Task: estimate the PET-OMat-S (machine-learned potential) result for orthorhombic InMgLiO$_{3}$ [Imm2].
Answer: lowest zone-centre optic mode frequency (negative when imaginary) 154.0 cm-1, orientation-averaged phonon thermal conductivity at 300 K 5.677 W/m·K and average κ$_{L}$ at 300 K (isotopically pure) 5.686 W/m·K

Task: estimate the HSE06 hybrid DFT result for rhombohedral GaPd$_{2}$La [R$\bar{3}$m].
Answer: lowest zone-centre optic mode frequency (negative when imaginary) 85.03 cm-1